DFT results

With HSE, we obtain for Au4In7Bi in P-43m a density of states within about 0.4 eV of the Fermi level of 0.303 states/eV per atom.
Calculations on a Sn dopant on a W site in BaWO4 in C2/c, no. 15 (1 of 4 replaced) with vdW-DF yield a net spin moment of the cell of 2 μB and a largest spin moment on one atom of 0.758 μB.